Calculated properties

crystal & space group & method & heat of formation [eV atom⁻¹] \\
\hline
MgCdSi2Sb3P & P1 & r²SCAN & -0.12 \\
CsSrScI₆ & P312, no. 149 & PBEsol & -1.67 \\
AuCuIn2S4 & I-4 & HSE06 & -0.49 \\
Li2PbF6 & P-31m & r²SCAN+rVV10 & -2.67 \\